Simulation summary

Compound & Symmetry & Case & Method & Remark & Mean atomic volume [A^3/atom] \\
\hline
K2PdF3Br & Amm2 & - & OFR2 & - & 19 \\
Al2B3As3Sb2 & Imm2 & at 8 GPa & DFT-r2SCAN & doubtful: the k-mesh, or the interpolation on it, may be too coarse & 18 \\
In2Al2PSb3 & P-4m2 & - & DFT-r2SCAN & - & 30 \\
TiRhCuGa & F-43m & (111) biaxial strain, ε = +2.4% & DFT-HSE06 & - & 14 \\
Mg2ScGe & P4/mmm & - & rVV10 & - & 20 \\
VMoIrCu & Pmmm & - & HSEsol & - & 13 \\
CdZn4Te4S & I-4 & - & DFT (LDA) & - & 26 \\
LaNiAl4Ge2 & R-3m & - & DFT-HSE06 & - & 19 \\
Sc2OS2 & Cmc2_1 & - & rVV10 & - & 17 \\
Ca2AuIn & P4/mmm & - & DFT-HSE06 & doubtful: it relaxed to a cell whose proportions differ from the given one's by over 8% & 27 \\
Co2SbAsS2 & P2_1 & - & DFT-PBEsol & - & 15 \\
Hf2CrN & P6_3/mmc & - & OFR2 & not the ground state & 15 \\
CsInBr2 & R-3m & (0001) biaxial strain, ε = +1.5% & DFT-HSE06 & - & 44 \\
HfNb & P2_1/m & - & HSEsol & - & 20 \\
B5P2AsBi2 & C2 & under an applied pressure of 20 GPa & DFT-r2SCAN & - & 13 \\
YMn2SiP & I4mm & - & DFT-r2SCAN & - & 15 \\